DFT results

compound  space group  system  theory  remark  result
β-Si3N4  P63/m  C on Si's site next to C on Si's site, net spin 0 μB at charge -2 and 1 μB at charge -3, in a metastable form at charge -2  HSE06 + one-dimensional multiphonon theory  it has rearranged away from the named sites; one charge is never the lowest (negative U); the carrier changes its orbital on the way; one vibration describes it poorly; from an extrapolated curve; the repulsion is overstated; such values missed their lab check badly, and real capture can be far faster  direct multiphonon electron capture cross-section at room temperature, charge state -2 3.8e-22 cm²; direct multiphonon electron capture cross-section at 150 K, charge state -2 3.2e-24 cm²; direct multiphonon electron capture cross-section at 450 K, charge state -2 5.9e-21 cm²; C_n (300 K, direct multiphonon capture, defect charge q = -2 before capture) 5.3e-15 cm³/s; E_a of the electron capture cross section around 300 K, defect initially in charge state -2 0.18 eV
cubic gallium arsenide  -  O_As center, total spin moment of 0 μB in the +1 charge state and 1 μB in the 0 charge state  HSE06 + one-dimensional multiphonon theory  one charge is never the lowest (negative U); near or past the s-wave limit, so it only shows fast capture; such values missed their lab check badly, and real capture can be far faster  direct multiphonon electron capture cross-section at room temperature, charge state +1 1.4e-12 cm²; direct multiphonon electron capture cross-section at 150 K, charge state +1 3.4e-12 cm²; direct multiphonon electron capture cross-section at 450 K, charge state +1 8.2e-13 cm²; C_n (300 K, direct multiphonon capture, defect charge q = +1 before capture) 6.6e-05 cm³/s; E_a of the electron capture cross section around 300 K, defect initially in charge state +1 -0.03 eV
bixbyite In2O3  Ia-3  Br on O's site, net spin 1 μB at charge +2 and 0 μB at charge +1  DD-r²SCAN + one-dimensional multiphonon theory with HSE06 coupling  other routes probably dominate; such values missed their lab check badly, and real capture can be far faster  direct multiphonon electron capture cross-section at room temperature, charge state +2 2.1e-18 cm²
wurtzite GaN  P63mc  Be on Ga's site next to Zn on Ga's site, net spin 1 μB at charge +1 and 0 μB at charge 0  r²SCAN + one-dimensional multiphonon theory with HSE06 coupling  one charge is never the lowest (negative U); from an extrapolated curve; such values missed their lab check badly, and real capture can be far faster  direct nonradiative multiphonon hole capture cross section at room temperature, initial charge state 0 2e-18 cm²
cubic zinc sulfide  -  Au_Zn center, total spin moment of 2 μB in the +1 charge state and 1 μB in the 0 charge state  DD-r²SCAN + one-dimensional multiphonon theory with HSE06 coupling  from an extrapolated curve; such values missed their lab check badly, and real capture can be far faster  direct nonradiative multiphonon hole capture cross section at room temperature, initial charge state 0 1.8e-14 cm²
A-type lanthanum oxide  -  Co_La center, total spin moment of 4 μB in the 0 charge state and 3 μB in the -1 charge state  HSE06 + one-dimensional multiphonon theory  depends on where the coupling is taken; such values missed their lab check badly, and real capture can be far faster  direct multiphonon electron capture cross-section at room temperature, charge state 0 2.1e-22 cm²; direct multiphonon electron capture cross-section at 150 K, charge state 0 1.3e-23 cm²; direct multiphonon electron capture cross-section at 450 K, charge state 0 3.7e-21 cm²; C_n (300 K, direct multiphonon capture, defect charge q = 0 before capture) 2.4e-15 cm³/s; E_a of the electron capture cross section around 300 K, defect initially in charge state 0 0.16 eV
monoclinic hafnium oxide  -  C_O-Si_Hf associate, 4-coordinate O site, mean O–Hf bond length 2.20 Å, spin-only moments 0 μB (charge +2) and 1 μB (charge +1), charge +2 in a higher-lying local minimum  r²SCAN + one-dimensional multiphonon theory with HSE06 coupling  it has rearranged away from the named sites; one charge is never the lowest (negative U); other routes probably dominate; depends on where the coupling is taken; such values missed their lab check badly, and real capture can be far faster  direct multiphonon electron capture cross-section at room temperature, charge state +2 1.7e-21 cm²
wurtzite aluminum nitride  P6_3mc  C_N-V_Al associate, total spin moment of 1 μB in the +3 charge state and 0 μB in the +2 charge state  r²SCAN + one-dimensional multiphonon theory with HSE06 coupling  it has rearranged away from the named sites; the same atoms are lower as another defect; an unsure charge correction; the repulsion is overstated; such values missed their lab check badly, and real capture can be far faster  direct nonradiative multiphonon hole capture cross section at room temperature, initial charge state +2 1.9e-21 cm²
beta-silicon carbide  -  W_Si center, total spin moment of 0 μB in the +2 charge state and 1 μB in the +1 charge state  DD-r²SCAN + one-dimensional multiphonon theory with HSE06 coupling  from an extrapolated curve; other routes probably dominate; such values missed their lab check badly, and real capture can be far faster  direct multiphonon electron capture cross-section at room temperature, charge state +2 4.3e-23 cm²
α-quartz silica  -  Ge_Si-Na_i associate, total spin moment of 0 μB in the +1 charge state and 1 μB in the 0 charge state, with a metastable structure in the 0 charge state  r²SCAN + one-dimensional multiphonon theory with HSE06 coupling  one charge is never the lowest (negative U); such values missed their lab check badly, and real capture can be far faster  direct nonradiative multiphonon hole capture cross section at room temperature, initial charge state 0 3e-24 cm²
diamond cubic Si  Fd-3m  Ge on Si's site next to interstitial N, net spin 0 μB at charge +1 and 1 μB at charge 0  r²SCAN + one-dimensional multiphonon theory with HSE06 coupling  depends on where the coupling is taken; such values missed their lab check badly, and real capture can be far faster  direct nonradiative multiphonon hole capture cross section at room temperature, initial charge state 0 8.5e-16 cm²
InGaZnO4  P2/m  Al on Zn's site next to a vacancy of Zn, with its cations ordered, net spin 1 μB at charge 0 and 0 μB at charge -1  r²SCAN + one-dimensional multiphonon theory with HSE06 coupling  one charge is never the lowest (negative U); from an extrapolated curve; such values missed their lab check badly, and real capture can be far faster  direct nonradiative multiphonon hole capture cross section at room temperature, initial charge state -1 4.5e-15 cm²